DFT results

RPBE//r2SCAN+rVV10 predicts that the etch step *TiF + *O + HF(g) + H2O(g) → *TiF-F + *O-H + H2O(g) (HF splitting its H-F bond over TiF and O, with H2O as the proton's relay) on fluorinated rutile TiO2(110) (5.2 terminal F/nm², 5.2 bridging F/nm²) (A = 1.15 nm² per surface cell) (remark: not checked against measurements; a higher saddle may lie on the way; sensitive to the slab's thickness; the product is barely a minimum; the saddle covers only a later part of the step; the saddle covers only part of the step; the surface is metastable, as it has a lower form) has an energy barrier of the back reaction from the adsorbed products of 0.08 eV.

HSE06-D3(BJ)//r2SCAN+rVV10 predicts that the etch step (*Si)(*SiH)2Si• + IF5(g) → (*Si)(*SiH)2SiF + IF4(g) (the dangling bond taking F from IF5) on H-Si(110) surface with each top Si atom singly terminated (1.25 nm² slab model) (remark: this method missed its lab check on barriers; a state is metallic, and so sensitive to the k-mesh; its electronic state is in doubt; semilocal DFT tends to lower or remove radicals' barriers) has an energy barrier for the back reaction from the adsorbed product complex of 1.94 eV and an overall activation energy (maximum energy rise from any state to any later state, desorption included) of 0.37 eV.

r2SCAN meta-GGA gives V_O near the orthorhombic HfO2(100)/amorphous SiO2 interface (5.0 Å into the amorphous SiO2 from interface 1, total charge +1, reaction: Si-H-Si → Si-Si + H on a nearby anion) (remark: one path at one site in one model; may include a change elsewhere in the stack; the end differs between HSE06 and r2SCAN; not checked against measurements) an energy of the transition state relative to the final state of 0.30 eV and a reaction energy of 1.23 eV.

RPBE//r2SCAN+rVV10 gives the reaction O-Hf(NMe2)3* + H2O → O-Hf(NMe2)2(OH)* + HNMe2 (co-reactant's ligand exchange; following O-H* + Hf(NMe2)4 → O-Hf(NMe2)3* + HNMe2; the grafted Hf is bonded to one O and one OH of the surface) on amorphous InGaZnO4 with 6.9 OH/nm² (lateral cell area of 1.16 nm²) (remark: r2SCAN+rVV10 missed its lab check on barriers; a barrierless path may exist; a higher saddle may lie on the way; one patch of a glass that a learned potential made; other bonds change too; the saddle covers only a later part of the step; the saddle covers only part of the step) a reverse barrier height with respect to the products in their adsorbed state of 0.77 eV.

r2SCAN meta-GGA predicts that an O vacancy near the interface of Al2O3 on 4H-SiC(0001) (5.4 Å into the amorphous Al2O3 from interface 1, the Si face, (0001), of 4H-SiC against Al2O3, total charge +1, reaction: H in the O vacancy → the vacancy + H on a nearby anion) (remark: one path at one site in one model; the products have a lower arrangement; not checked against measurements) has an energy of the transition state relative to the final state of 1.23 eV and a reaction energy of 1.05 eV.

r2SCAN+rVV10 gives the etch step (*Si)CH3 + H(g) → *Si• + CH4(g) (H• breaking the last C-Si back bond, from the C side; once the site has reacted with 2 H2) on 4H-SiC(000-1) slab whose top-layer C atoms are each capped with a single H (0.98 nm² slab model) (remark: this method missed its lab check on barriers; a lower path may exist; may include the relief of strain in an etched pit; on the hexagonally stacked one of this polytype's two terraces; semilocal DFT tends to lower or remove radicals' barriers) an energy barrier for the back reaction from the adsorbed product complex of 2.93 eV.

LC-ωPBE predicts that an In dangling bond (backed by two As and one O) near the interface of HfO2 on In-terminated InAs(001) (0.3 Å into the InAs from interface 1, the upper cation-terminated (001) face of InAs against HfO2, total charge 0, reaction: among the atoms of In• + HF, a step that breaks As-In and F-H and forms As-H) (remark: one path at one site in one model; a more direct path may be much lower; not checked against measurements) has an energy of the transition state relative to the final state of 0.99 eV.

rev-vdW-DF2//r2SCAN+rVV10 gives the etch step CF3I(g) → CF3 (near the surface, with no covalent bond to it) + I (on 2 Ni) (CF3I breaking its C-I bond) on bare NiO(100) (1.38 nm² cell) (remark: not checked against measurements; a structure isn't fully relaxed; its electronic state is in doubt; no Hubbard U; the product is barely a minimum) an activation barrier in the reverse direction of -0.01 eV.

rev-vdW-DF2//r2SCAN+rVV10 gives the etch step (*Si)GeCl3 → *SiCl + GeCl2(g) (GeCl2 leaving; once the site has reacted with 2 HCl) on Cl-covered Si0.5Ge0.5(100) surface (2×1, 1 Cl on each dimer atom) (Ge center with initial d(Ge–Cl) = 2.15, 2.15, 2.15 Å and d(Ge–Si) = 2.43 Å, breaking both the 2.15 and 2.43 Å bonds, cell area 1.22 nm²) (remark: r2SCAN+rVV10 missed its lab check on barriers; includes the strain of a crowded layer; may include the relief of strain in an etched pit; one random arrangement of the alloy) an energy barrier for the back reaction from the adsorbed product complex of 0.96 eV.

RPBE predicts that a Si dangling bond (backed by three Si, a centre of the Pb family) near the interface of SiO2 on Si(001) (model 3) (0.9 Å into the Si from interface 1, total charge 0, reaction: Si-H + H2O → Si-OH + H2) (remark: one path at one site in one model; not checked against measurements) has an energy of the transition state relative to the final state of 1.69 eV.

r2SCAN+rVV10 predicts that the ligand transfer O* + TiF4 → O-TiF3* + F*, which hands F to a top Al atom (originally bonded to 3 O) on bare amorphous Al2O3 surface (A = 1.11 nm² per surface cell) (remark: not checked against measurements; a higher saddle may lie on the way; includes a rearrangement of the surface; one patch of a glass that a learned potential made) has an activation barrier in the reverse direction of 0.54 eV.

HSE06-D3(BJ)//r2SCAN+rVV10 gives the reaction WF6 → WF5* + F* (dissociative adsorption) on unpassivated GaN(10-10) surface (lateral cell area of 0.99 nm²) (remark: r2SCAN+rVV10 missed its lab check on barriers; a higher saddle may lie on the way; the saddle covers only a later part of the step; the saddle covers only part of the step) a ΔE‡_rev of 0.08 eV.

r2SCAN meta-GGA gives a C dangling bond (backed by three Si) near the interface of SiO2 on the polar faces of 4H-SiC (0.8 Å into the 4H-SiC from interface 2, the C face, (000-1), of 4H-SiC against SiO2, total charge +1, reaction: C-H → bare C + H on a nearby anion) (remark: one path at one site in one model; the products have a lower arrangement; the same calculation in HSE06 missed its lab check) an energy of the transition state relative to the final state of 0.32 eV.

ωB97M-V//r2SCAN+rVV10 predicts that the etch step (*C)2CH2 + H(g) → (*C)CH3 + *C• (H• breaking the C-C back bond; once the site has reacted with 1 H2) on diamond(111):H, one H on each outermost C (A = 0.88 nm² per surface cell) (remark: r2SCAN+rVV10 missed its lab check on barriers; its electronic state is in doubt; semilocal DFT tends to lower or remove radicals' barriers) has an activation barrier in the reverse direction of 2.43 eV.

ωB97M-V//r2SCAN+rVV10 gives the etch step (*O)SiF3 + HF(g) + HF(g) → *OH + HF(g) + SiF4(g) (HF breaking the last Si-O back bond, with a second HF as the proton's relay; once the site has reacted with 2 HF) on α-cristobalite SiO2(101) with 4.9 single silanols per nm² (1.63 nm² cell) (remark: r2SCAN+rVV10 missed its lab check on barriers; a higher saddle may lie on the way; the saddle covers only a later part of the step; the saddle covers only part of the step) an energy barrier of the back reaction from the adsorbed products of 1.13 eV.

HSE06 hybrid DFT gives a regular Al-O bond near the interface of Al2O3 on As-terminated In0.5Ga0.5As(001) (1.0 Å into the amorphous Al2O3 from interface 1, the upper As-terminated (001) face of In0.5Ga0.5As against Al2O3, total charge 0, reaction: Al-O + NH3 → Al-NH2 + H-O) (remark: one path at one site in one model; the bonds that change differ from those named; an end point may not be fully relaxed; the products have a lower arrangement; not checked against measurements) an energy of the transition state relative to the final state of 0.38 eV and a reaction energy of 2.48 eV.